DFT results

H-terminated Si(100)-(2×1) (initially one H per dimer atom) with 5.1 H atoms per nm² replaced by I, recoil ejection of SiI from the surface, kick along the outward normal to the group SiI as a whole, which has 3 Si-Si bonds to the surface and whose Si lies 2.35 Å below the highest atom, 1.18 nm² cell at 0 K, one trajectory after a recoil of 28.13 eV, the departing fragment being the kicked atoms with any ligands that hung on them, less any that have broken away; r2SCAN molecular dynamics; retarding force on the leaving fragment at 66.31 fs 1.15 eV/Å; retarding force on the leaving fragment at 76.52 fs 0.83 eV/Å; retarding force on the leaving fragment at 127.59 fs -0.05 eV/Å; retarding force on the leaving fragment at 142.76 fs 0.15 eV/Å